Computed values

InGa2PBi2 (space group I-4m2) | PET-OMat-S (machine-learned potential) (remark: without LO-TO splitting) | highest optical phonon frequency at Γ: 263 cm⁻¹
TiNi₂ (space group Cmcm), uniaxially strained by +2% along [010] | HISS (remark: without LO-TO splitting) | highest optical phonon frequency at Γ: 300 cm⁻¹
PtAuBi₃ (space group P2₁/m), keeping the NiAuBi₃ lattice | GGA-PBEsol (remark: without LO-TO splitting) | highest optical phonon frequency at Γ: 157 cm⁻¹
zinc silicate (space group Cmmm) | rigid-ion Morse (force field) (remark: without LO-TO splitting) | highest optical phonon frequency at Γ: 872 cm⁻¹
PH₂F₃ (space group Cmcm), at 0.5 GPa | r2SCAN+D3(BJ) (remark: doubtful: it relaxed to a cell whose proportions differ from the given one's by over 8%; without LO-TO splitting) | highest optical phonon frequency at Γ: 2657 cm⁻¹
Hf3SeS (space group Cmcm) | GGA-PBEsol (remark: without LO-TO splitting) | highest optical phonon frequency at Γ: 296 cm⁻¹
Ti₂Co₃Al (space group R-3m), keeping the Sc₂Co₃Al lattice | GGA-PBEsol (remark: without LO-TO splitting) | highest optical phonon frequency at Γ: 456 cm⁻¹
RhPd₅ (space group P4/mmm), biaxially strained by -3% in the (100) plane | PET-OMat-S (machine-learned potential) (remark: without LO-TO splitting) | highest optical phonon frequency at Γ: 229 cm⁻¹
Gd₃ScO (space group Pm-3m), biaxially strained by -1.2% in the (001) plane | MACE-MPA-0 (machine-learned potential) (remark: not the ground state; without LO-TO splitting) | highest optical phonon frequency at Γ: 329 cm⁻¹
KNa₂TlBrCl₃ (space group Pm) | CAM-B3LYP (remark: without LO-TO splitting) | highest optical phonon frequency at Γ: 167 cm⁻¹
ordered Hg₀.₂₅Zn₀.₇₅S₀.₂₅Te₀.₇₅ (space group R3m) | GGA-PBEsol (remark: without LO-TO splitting) | highest optical phonon frequency at Γ: 302 cm⁻¹
H₃SBr (space group R3m), uniaxially strained by -3% along [1-100] | optB88-vdW (remark: without LO-TO splitting) | highest optical phonon frequency at Γ: 2182 cm⁻¹